DFT results

[r2SCAN-D4//ωB97X-D3(BJ)] gas-phase ion-pair formation e⁻ + HiPr-amd → (CH3)2CHNC(CH3)NH⁻ + iPr⁺ + e⁻, parent molecule: N,N'-diisopropylacetamidine (remark: not checked against measurements): thermochemical onset at 0 K = 8.57 eV
[r2SCAN ΔSCF on r2SCAN+rVV10 geometries] TiSi₂(001) (Strukturbericht C54, clean surface), C atom (bonded to 2 H, C and S) of intact adsorbed EtSH, surface concentration Γ = 0.64 nm⁻² (remark: its lab check passed, but had no case like this; the thin slab distorts; the surface is metastable, as it has a lower form): C 1s BE (vs. EF, one-point calibration to experiment) = 285.77 eV
[rev-vdW-DF2//r2SCAN+rVV10] Ru (0001), bare, pentakis(dimethylamido)tantalum adsorbed on a full inhibitor layer of (dimethylamino)trimethylsilane (bound by SiMe3(NMe2) → SiC5H14N* + ½ H2; 1.9 per nm²), less one molecule per cell,, 1.57 nm² surface unit cell (remark: not checked against measurements): ΔE_ads for the molecularly adsorbed state (negative = stable) = -1.17 eV
[HSE06 on r2SCAN geometries] amorphous In-Ga-Zn oxide (In:Ga:Zn = 1:1:2), O atom (bonded to 2 In and 2 Zn; 2.65 Å from the defect) at an O vacancy holding two H (charge +2; as one H on metal and a hydroxyl; the missing O was bonded to 1 In and 3 Zn; nearest metals Zn at 2.0 Å, Zn at 2.0 Å, In at 2.1 Å, Zn at 2.4 Å and Zn at 3.6 Å) (remark: such values missed their lab check; a learned potential made the glass): electric quadrupole coupling constant C_Q of the O-17 nucleus = 2.79 MHz
[scalar-relativistic CCSD(T)] isolated neutral Sr–In diatomic system, lowest state found, E(AB) − E(A) − E(B) (remark: not checked against measurements): two-body interaction energy at 1.5 Å separation = 34.68 eV, two-body interaction energy at 1.6 Å separation = 24.77 eV, two-body interaction energy at 1.8 Å separation = 12.96 eV, two-body interaction energy at 2 Å separation = 6.895 eV, two-body interaction energy at 2.2 Å separation = 3.620 eV, two-body interaction energy at 2.4 Å separation = 1.822 eV
[a collision-limit estimate on ωB97M-V//PBE0-D3(BJ)] gas-phase reaction GeCl2(thf) → GeCl2 + THF, thf: tetrahydrofuran (remark: not checked against measurements): upper limit of log10 k∞ (k∞ in s⁻¹) at 200 °C = 9.9, upper limit of log10 k∞ (k∞ in s⁻¹) at 300 °C = 11.3, upper limit of log10 k∞ (k∞ in s⁻¹) at 400 °C = 12.4
[optB88-vdW//rev-vdW-DF2] reaction Al(C2H5)3(g) + RuO4(g) → RuAl(s) + 3/2 C2H4(g) + 3/2 C2H6(g) + 2 O2(g) (remark: this method missed its lab check, putting depositions too far uphill): electronic energy of reaction = 2.50 eV, ΔG_rxn (200 °C, each gas at 1 bar) = 0.52 eV, ΔG_rxn (300 °C, each gas at 1 bar) = 0.12 eV, ΔG_rxn (400 °C, each gas at 1 bar) = -0.26 eV
[r2SCAN] planar-constrained hexagonal h-AlN with 12.5% of the cations replaced by Zn and 4.17% by Mo, zero stress, one Al₄₀Zn₆Mo₂N₄₈ special quasirandom structure (SQS) (remark: not checked against measurements; a structure has almost no gap, so the k-mesh may be too coarse): energy referenced to the wurtzite polymorph = 198.7 meV per formula unit
[LDA] tetragonal (P42/nmc) ZrO2 with Ce on 12.5% of the cation sites, clamped to the polar phase's (111) plane at 0% biaxial strain, in its own lowest orientation, one quasi-random Zr28Ce4O64 cell (remark: not checked against measurements): orientationally averaged ε∞ = 5.90
[r2SCAN] Al (Fm-3m), in biaxial tension in (110), equal strains in the plane, free along its normal: volume strain εV at 12% in-plane biaxial strain = 18.0 %
[B3LYP-D4/C-PCM with no outer waters] [Zn(NH₂OH)(OH)(H₂O)₄]+ (solvent: water), octahedral, singlet, ligand bound by 1 amine N, protonated at O on N; ligand, in any protonation state: hydroxylamine: highest harmonic vibrational frequency = 3829 cm-1
[r2SCAN] B at the fcc Rh Σ9 (221)[11̄0] symmetric tilt GB, 0.87 nm² per solute atom (remark: only its sign was checked against measurements; the host has moments that may be an artifact): Rice-Wang change in work of separation per solute atom, solute left in its as-cleaved position (negative if embrittling) = 0.46 eV, change in work of separation per area, solute retained at the site exposed by cleavage = 0.09 J/m²
[B3LYP-D4/C-PCM] aqueous cleavage of the Si-C bond of Si(OH)3-CH2Cl (a cluster model of a low-k film, as made or after a plasma) by acid hydrolysis with H3O⁺, extra explicit H2O: 3, etchant: 1 mol/L, pathway: direct, no adduct (remark: this method missed its lab check; probably too high, as the hydronium must stay beside the bond): rise in G at 25 °C evaluated between the same two points as the ωB97M-V barrier = 217.0 kJ mol⁻¹
[LDA on r2SCAN+rVV10 geometries] a free-standing (001) film of 6 cation layers cut from polar orthorhombic (Pca21) HfO2, polar axis c, with 1 × (O²⁻ added on the positive face and O²⁻ taken off on the negative face) per 26 Å² cell, faces named by its polarization as cut (remark: not checked against measurements; the film left that phase as it relaxed, and what it became depends on the search): slab energy in excess of the bulk crystal divided by the total area of both surfaces = 1.812 J/m², total energy relative to the bulk m-phase (P21/c) = 542.4 meV per cation, E_vac at the face with positive polarisation charge referenced to E_vac at the face with negative polarisation charge = 0.00 eV
[r2SCAN] Sc-substituted polar orthorhombic ZrO₂ with Sc on 6.25% of cation sites and 1.56% of the O sites vacant to compensate it, film orientation (001), biaxial strain -2%, alloy model: one Zr₃₀Sc₂O₆₃ SQS, domain state: single, tensor axes: 1 = long axis, 3 = P direction from the fluorite reference (remark: not checked against measurements): piezoelectric stress coefficient e31 = -0.68 C m⁻², piezoelectric stress coefficient e32 = -1.78 C m⁻², piezoelectric stress coefficient e15 = -0.04 C m⁻², piezoelectric stress coefficient e24 = 0.85 C m⁻²
[r2SCAN] YGa₆ (P4/nbm, tetragonal): lattice parameter a = 5.932 angstrom, cell length c = 7.504 angstrom [experiment: a = 5.947, c = 7.549 Å (Ga6Pu type)]